DFT results

Task: estimate the r2SCAN result for CuCrO4 (Cmcm).
Answer: net magnetic moment μ 0.00 μ_B/atom

Q: What does r2SCAN give for CoPt2B2(10-11) surface (R-3m)?
A: The E_vac − EF is 5.13 eV.

Task: estimate the r2SCAN result for MnIrGa2(112) surface (I4/mmm).
Answer: surface energy σ 1.04 J/m²

Task: estimate the r2SCAN result for CuSb2 (Pnnm) (remark: with most of the surface rearranged).
Answer: mean surface energy of the equilibrium morphology 0.46 J/m², Wulff area ratio A_{hkl}/A_total for the dominant form 31 %, Wulff shape flatness 1.11, elongation of the Wulff shape 1.03, sphericity of the equilibrium crystal shape 0.93 and E_f of a 5 nm nanoparticle 0.173 eV per atom

Task: estimate the r2SCAN+rVV10 result for K3CaY3Sc6Ni6Bi8Se3 (P3m1).
Answer: elongation of the Wulff shape 1, Wulff shape flatness 1.83, Wulff area ratio A_{hkl}/A_total for the dominant form 40 %, mean surface energy of the equilibrium morphology 0.78 J/m² and E_f of a 5 nm nanoparticle -0.729 eV per atom

Task: estimate the rev-vdW-DF2 result for the (100) surface of BiSn5Se6 (P21/m).
Answer: E_vac − EF 4.13 eV

Q: What does r2SCAN give for Zr16Au17In15 (I-43m)?
A: The average volume per atom is 22.5 A^3/atom.

Task: estimate the r2SCAN result for PdSnTe (P213).
Answer: net magnetic moment μ 0.00 μ_B/atom

Task: estimate the r2SCAN result for TaPt2(013) surface (Immm).
Answer: E_vac − EF 4.99 eV

Task: estimate the r2SCAN result for A15 Mo3Ge.
Answer: mean E_vac for a set of vacancies 2.03 eV

Q: What does r2SCAN give for Sr2Pt(OH)2S2 (C2/m)?
A: The calculated Eg is 1.05 eV.

Q: What does revTPSS give for Y4ON (P21/m)?
A: The heat of formation is -1.60 eV per atom.

Task: estimate the DD-r2SCANH with spin-orbit coupling result for ordered In0.25Ga0.75Te (R3m).
Answer: calculated Eg 1.06 eV

Q: What does PBEsol give for Cs2RbCuWSeS4 (P21/m)?
A: The rigidity modulus is 5 GPa and the elastic modulus is 13 GPa.

Task: estimate the r2SCAN+rVV10 result for Cs2NiTe2S (P-1).
Answer: ρ 4.96 g/cc, E_hull (compound itself excluded from the hull) 85 meV/atom and cohesive energy of the solid 3.26 eV per atom

Task: estimate the r2SCAN result for La7Mg (Fm-3m).
Answer: ρ 5.91 g/cc, E_hull (compound itself excluded from the hull) 17 meV/atom, cohesive energy of the solid 3.68 eV per atom and electronic DOS g(EF) 1.00 per eV per atom

Q: What does r2SCAN+rVV10 give for Y5Rh2Pt2 (Pnma)?
A: The average volume per atom is 22.4 A^3/atom.

Q: What does r2SCAN+U+rVV10 give for LiNi2AlO6(001) surface (C2/m) (no spin) (remark: may be polar)?
A: The surface energy σ is 1.05 J/m².

Task: estimate the r2SCAN result for Zr3Pd3Sb4 (I-43d).
Answer: net magnetic moment μ 0.00 μ_B/atom

Q: What does r2SCAN give for KHfO(AsO4) (Pna21)?
A: The net magnetic moment μ is 0.00 μ_B/atom.

Q: What does r2SCAN give for Pb2Zr4N3 (P-3m1)?
A: The mean surface energy of the equilibrium morphology is 0.23 J/m², the Wulff area ratio A_{hkl}/A_total for the dominant form is 87 %, the Wulff shape flatness is 12.91, the elongation of the Wulff shape is 1 and the sphericity of the equilibrium crystal shape is 0.38.

Q: What does r2SCAN+rVV10 give for barium thorate (BaThO3) (Pnma)?
A: The calculated Eg is 4.65 eV.

Task: estimate the PBE0 result for pyrite-type SiO2 (Pa-3).
Answer: ion-clamped dielectric constant 3.66, lowest optical phonon frequency at Γ 345 cm⁻¹ and highest optical phonon frequency for q → 0 including the nonanalytic term 998 cm⁻¹
In the lab, SiO2 (phase not stated) shows an electronic permittivity of 2.3 (square of refractive index).

Q: What does r2SCAN give for Ag2VO2(AsO4) (P-1)?
A: The net magnetic moment μ is 0.00 μ_B/atom.

Q: What does r2SCAN give for Mg2NiIrAl (I4mm)?
A: The ρ is 7.24 g/cc, the E_hull (compound itself excluded from the hull) is 38 meV/atom, the cohesive energy of the solid is 4.25 eV per atom and the electronic DOS g(EF) is 0.30 per eV per atom.

Q: What does r2SCAN give for YPdIn2(010) surface (Cmcm)?
A: The r2SCAN E_ads(CH4, molecular) is -0.27 eV.

Q: What does HSE06 give for KNaTiO2(O2) (C2/c)?
A: The calculated minimum direct energy gap is 4.65 eV, the ρ is 3.05 g/cc and the E_hull (compound itself excluded from the hull) is 106 meV/atom.

Q: What does r2SCAN+U give for LaMnSbO6 (P312)?
A: The largest atom-resolved magnetic moment is 2.63 μ_B, the μ0M is 0.00 T and the lowest energy among non-FM spin configurations, referenced to FM is -2 meV per magnetic atom.

Q: What does r2SCAN+D4 give for Cd(NH3)2F2 (C2/m)?
A: The bulk modulus B is 48 GPa.

Q: What does r2SCAN give for ZrAl2Si(001) surface (Pmma)?
A: The surface energy σ is 1.08 J/m².

Q: What does r2SCAN give for Hf2SiSe2 (R-3m)?
A: The heat of formation is -1.14 eV per atom.

Q: What does RPBE give for Ho2Ni2Al(001) surface (Immm)?
A: The N adsorption energy (RPBE) is -1.04 eV.